First-principles data

Q: What does LAK on r2SCAN geometries give for an O atom (neighbours Ga at 1.90 Å (which has 5 O), Ga at 2.00 Å (5 O), In at 2.16 Å (4 O); 3.54 Å from the defect) at an O vacancy holding one H (charge 0; as H on metal; the missing O was bonded to 2 In and 1 Ga; nearest metals In at 2.0 Å, Zn at 2.2 Å, Zn at 2.6 Å, Zn at 2.7 Å and Ga at 2.9 Å) in amorphous InGaZnO4 (cooled at 270 K/ps) (remark: a learned potential made the glass; it may ionize in a larger cell)?
A: The s-orbital spin population in the atom's PAW sphere is 0.008 electrons and the p-projected spin density integrated over the atomic PAW sphere is 0.058 electrons.